First-principles data

compound & space group & case & functional & remark & result \\
\hline
V2AlC & P63/mmc & Y migration by the vacancy mechanism, on Al's site, paired with a vacancy of Al & DFT (r2SCAN) & not checked against measurements; the host rearranges differently round the pair and the lone vacancy; in the lowest pair an atom of V has filled the Al vacancy and left its own site empty & binding energy of the solute–vacancy pair (positive values mean binding) 0.41 eV \\
Cu self-diffusion along the coincidence interface of Cu(111) with Ta-terminated trigonal Ta2N(0001) & - & domain-matched at 13:9 surface unit cells, 13.9° twist, Ta2N carrying strains of -1.2% and -1.2% & DFT-PBEsol & the same calculation in r2SCAN missed its lab check; an idealized interface & activation energy for Cu vacancy migration along [-101] 1.18 eV; activation energy for Cu vacancy migration along [1-21] 1.18 eV; energy barrier for migration of copper self-interstitials parallel to [-101] 0.20 eV; energy barrier for migration of copper self-interstitials parallel to [1-21] 0.20 eV \\
gaseous Mg(allyl) & - & name: (allyl)magnesium & binary-encounter-Bethe (BEB) theory on G0W0 levels//ωB97X-D3(BJ) & not checked against measurements & k_ion (Maxwellian electrons, k_BT = 2 eV) 1.6e-15 m³/s; k_ion (Maxwellian electrons, k_BT = 3 eV) 7.4e-15 m³/s; k_ion (Maxwellian electrons, k_BT = 5 eV) 3.1e-14 m³/s; k_ion (Maxwellian electrons, k_BT = 10 eV) 1.1e-13 m³/s \\
wurtzite GaN & P63mc & Cd on Ga's site next to interstitial Be, charge +1, C1 but nearly Cs symmetry, local vibrational mode: the 2nd highest of 7 & PBEsol at r²SCAN's lattice & - & harmonic frequency 813 cm^-1 \\
aqueous-phase reaction of HF2⁻/NH4⁺ with the low-k OSG model cluster Si(CH3)(OH)2–OSi(OH)3 that breaks the Si–O bond & - & microsolvated by 3 additional H2O, c(preassociated etchant) = 1 mol/L, associative path & ωB97M-V/SMD//B3LYP-D4 & this method missed its lab check; in ωB97M-V/SMD it lies below a neighboring minimum, so is no barrier from that side & ΔG(TS4) vs. separated reactants (Si–O cleavage, 25 °C) 45.4 kJ mol⁻¹ \\
ordered Hf0.5Zr0.5O2 & #7 & (W(Hf) + V(O)) complex, ordered phase of the alloy, minimum-energy defect configuration at each q & DD-r²SCAN & not checked against measurements & relaxation volume of the defect with charge +3, electron chemical potential at the VBM -2.0 Å^3; relaxation volume for q = +3, E_F at the CBM 4.5 Å^3 \\
bulk GaP (F-43m) in which 1.56% of the gallium sites are occupied by zinc (impurity density 3.9×10²⁰ cm⁻³) & - & neutral dopants in a periodic supercell, undoped r2SCAN lattice parameters, without SOC & TASK on r²SCAN geometries & not checked against measurements & calculated E_g (undoped host) 2.368 eV \\
a-Mo72Si18O10 & - & generated by melt quenching & DFT-PBEsol & a learned potential made the glass & minimum O–O interatomic distance 2.36 Å; min. O-to-Si NN distance 2.14 Å; min. O-to-Mo NN distance 1.98 Å; minimum Si–Si interatomic distance 2.42 Å; min. Si-to-Mo NN distance 2.38 Å; minimum Mo–Mo interatomic distance 2.38 Å \\
alpha-alumina & - & Co(Al), overall spin moment 2 μB when the defect charge is 0, 3 μB when it is -1, metastable arrangement when it is 0 & HISS & a lower electronic state was found; such values missed their lab check & FWHM at 0 K of the luminescence from electron capture by a centre of charge 0 0.79 eV; photoluminescence linewidth at 0 K for recombination of a valence-band hole with the defect in charge state -1 0.72 eV \\
aluminum nitride & - & (Hf(Al) + Y(Al)) complex, charge -1, spin 1, about Cs symmetry, nucleus: Al with 4 N at 1.80 to 1.92 Å, 3.27 Å from the atom with the most spin, mean of 2 alike & hybrid DFT (HSE06) & - & ²⁷Al nuclear quadrupole coupling constant (NQCC) -5.39 MHz; quadrupole asymmetry parameter 0.84; atomic spin population (Voronoi partitioning) 0.015 electrons; net s-electron spin within the atom's projector augmented-wave sphere 0.004 electrons; PAW-sphere p spin population of the atom 0.004 electrons; d-projected spin magnetization within the atom's PAW sphere 0.002 electrons \\
α-quartz SiO2(0001) with 9.7 F per nm² & - & etch step (*O)2SiF2 + CF3(g) → (*O)SiF2(CF3) + *O• (CF3• breaking the Si-O back bond, from the Si side), 1.44 nm² cell & transition-state theory on HSE06-D3(BJ)//r²SCAN+rVV10 & this method missed its lab check on barriers; semilocal DFT tends to lower or remove radicals' barriers & log10 r (r in s⁻¹ per free site) from the gas phase at 1 Torr, 25 °C -46.5; log10 r (r in s⁻¹ per free site) from the gas phase at 1 Torr, 250 °C -25.9; log10 r (r in s⁻¹ per free site) from the gas phase at 1 Torr, 600 °C -14.8; log10(k/s⁻¹) from the adsorbed state at 25 °C -37.5 \\
pristine (-111) facet of m-HfO2 & - & Cl atom (in Cl3Si; bonded to Si, and to Hf of the surface) of the adsorbed product of the step SiCl4 → SiCl3* + Cl*, areal coverage of 0.76 per square nanometer & r²SCAN on r²SCAN+rVV10 geometries & the product may have lower forms & Bader atomic charge q(Cl) in the electronic ground state -0.74 e; net Bader charge of the core-ionized chlorine atom, core-hole charge included 0.00 e; adsorbate's uptake of Bader electrons in response to core ionisation (overstates the charge transfer) 0.16 \\
non-crystalline In–Ga–Zn oxide with [In]:[Ga]:[Zn] = 1:4:1 & - & Ga atom (neighbours O at 1.90, 1.90, 1.90 and 2.14 Å; H at 1.68 Å; nearest metal Zn at 2.85 Å; 1.68 Å from the defect) at interstitial H (charge -1; as H on metal; nearest metals Ga at 1.7 Å, Zn at 1.9 Å, Zn at 2.6 Å, Ga at 3.1 Å and Ga at 3.3 Å) & r²SCAN ΔSCF & not checked against measurements; a learned potential made the glass; usually not the lowest form at this charge; without the cell's charged background, about 0.2 eV higher per unit of positive charge & ΔE_B(Ga 2p) with respect to the pristine-film Ga average -0.04 eV \\
zinc-blende ZnSe & F-43m & vacancy on Zn's site, charge -2, no free-carrier scattering, 1e20 defects/cm³ & r²SCAN + T-matrix and Boltzmann transport & this method missed its lab check on dopants that give free carriers; the defect's scattering is probably a little low; a lower structure may have been missed; this charge state may not be the stable one & average rate of phonon scattering by defects at 0.5 THz 0.17 ns⁻¹; average rate of phonon scattering by defects at 1 THz 3.5 ns⁻¹; average rate of phonon scattering by defects at 1.5 THz 22 ns⁻¹; average rate of phonon scattering by defects at 2 THz 47 ns⁻¹; average rate of phonon scattering by defects at 3 THz 88 ns⁻¹ \\
NbSi2(10-12) surface reaction NbCl5* → NbCl4* + Cl* (Si-terminated slab, 13.7 at./nm² of preadsorbed Si) & - & 1.53 nm² of surface per periodic cell & harmonic transition-state theory on rev-vdW-DF2 & this method missed its lab check on clean surfaces' barriers; a ligand has nearly left the adsorbed molecule; the layer has a lower arrangement that the search missed; the surface itself rearranges; may be too fast, as any rise to the separated fragments isn't counted & log10 k_f(200 °C) in s⁻¹ 11.3; log10 k_f(300 °C) in s⁻¹ 11.5; log10 k_f(400 °C) in s⁻¹ 11.7 \\
non-crystalline In–Ga–Zn oxide with [In]:[Ga]:[Zn] = 4:1:1 & - & Ga atom (with a share of the trapped electrons; neighbours O at 1.88, 1.88 and 1.90 Å; nearest metal In at 2.68 Å; 1.61 Å from the defect) at an O vacancy holding one H (charge -1; as H on metal; the missing O was bonded to 1 In and 2 Ga; nearest metals Ga at 1.6 Å, In at 1.7 Å, Ga at 2.1 Å, In at 3.5 Å and In at 3.6 Å) & DFT (r2SCAN) & not checked against measurements; a learned potential made the glass; it may ionize in a larger cell; metals trap two of the electrons, and in HSE06 such forms are almost never as stable as charge +1; without the cell's charged background, about 0.2 eV higher per unit of positive charge; with the core hole its sign may differ & Ga 1s BE shift (initial state only) vs. mean Ga BE of the defect-free film -0.09 eV; initial-state gallium 1s core-electron binding energy minus that of the same atom without the defect 0.07 eV \\
W(Ru) Σ3 (111)/[1-10] symmetric tilt grain boundary, bcc W host with Ru at the boundary & - & Γ = 1/0.70 atoms/nm² & DFT-PBEsol & the same calculation in r2SCAN missed its lab check & minimum segregation energy over all sites, relative to a substitutional site in bulk W (negative if bound) -1.47 eV \\
Ru(0001), with a quarter layer of O in hcp hollows (2×2) & - & W atom (in Cl4W; bonded to 4 Cl, and to O and 2 Ru of the surface) of reacted WCl6 (split into Cl4W (on O and Ru) and 2 × Cl (on Ru)), coverage 0.99 per nm² & RPBE ΔSCF on r²SCAN+rVV10 geometries & not checked against measurements; other products may be lower; less sure for a transition metal in a compound & E_B(W 4f7/2) + Φ(adsorbate-free surface) − E_B(W 4f7/2 of W bonded to 6 Cl in gas-phase WCl6) -4.87 eV \\
aluminum arsenide & #216 & vacant Al site at the As-core 30° Shockley partial dislocation, Burgers vector 1/6⟨112⟩, line along ⟨110⟩, glide plane (111), core structure: glide set, with its core atoms paired along the line, one defect per 16.1 Å of line & HSE06 on r²SCAN geometries & not checked against measurements; includes the potential of a charged line, which depends on the cell & +1/-1 charge-state transition energy at the dislocation core, referenced to the bulk valence band edge 0.92 eV; -1/-2 charge-state transition energy at the dislocation core, referenced to the bulk valence band edge 0.95 eV \\
amorphous In2O3 & - & O atom (of a hydroxyl; neighbours In at 2.17 Å (which has 5 O), In at 2.33 Å (6 O), In at 2.43 Å (5 O); H at 0.995 Å; 1.0 Å from the defect) at interstitial H (charge -1; as a hydroxyl; nearest metals In at 2.5 Å, In at 2.6 Å, In at 2.8 Å, In at 2.8 Å and In at 3.0 Å) & LAK on r²SCAN geometries & such values missed their lab check; a learned potential made the glass; it may ionize in a larger cell; metals trap two of the electrons, and in HSE06 such forms are almost never as stable as charge +1; includes a lasting rearrangement of the glass & ¹⁷O quadrupole coupling C_Q (eQV_zz/h) -4.19 MHz; η (EFG) 0.60 \\
Ta–N bond cleavage in TaO(OH)2-NHTaO(OH)2 (a cluster model of an oxidized tantalum nitride surface) by HCl in aqueous solution & - & extra explicit H2O: 3, etchant: 1 mol/L, preassociated, pathway: metal binds incoming ligand first & ωB97M-V/C-PCM//B3LYP-D4 & this method missed its lab check; the metal has fewer neighbors than in many solids, so may react far more easily than its film; the metal may hold too few waters; ωB97M-V's barriers on metals are below measured ones; forms with a further bridge, which can be much lower, were left out & overall free-energy barrier ΔG‡ (25 °C, largest climb from the reactants or any earlier minimum) 57.2 kJ mol⁻¹; lg(k/s⁻¹) per bond from Eyring theory at 25 °C and c(preassociated etchant) = 1 mol/L 2.8 \\
PhMe adsorbed on Mo(110) & - & - & detailed balance with unit sticking on rev-vdW-DF2 & this method missed its lab check on binding energies & log10 of the desorption rate constant in s⁻¹ at 400 °C -1.2 \\
hydroxylated wurtzite ZnO(10-10), with 3.0 terminal OH, 3.0 bridging OH and 3.0 H2O per nm² & - & reaction O-H* + MoO2Cl2 → O-MoO2Cl* + HCl (first ligand exchange), calculated in a cell of 1.34 square nanometers & r²SCAN+rVV10 & - & slab HOMO energy vs. vacuum before reaction -5.85 eV; lowest unoccupied energy level of the starting slab with respect to vacuum -4.08 eV \\
MoF5* + Si* → MoF4* + SiF* on tetragonal MoSi2(110) with mixed Mo/Si termination & - & - & rev-vdW-DF2 & a much lower path may exist & transition-state Mo–F bond length for the bond being broken 1.99 Å; forming F-Si bond distance at the TS 2.37 Å; magnitude of the imaginary frequency at the transition state in the rigid-slab approximation 87 cm^-1; net Bader charge on the adsorbate in the activated complex -1.20 e; ZPVE correction to the forward barrier height -0.02 eV \\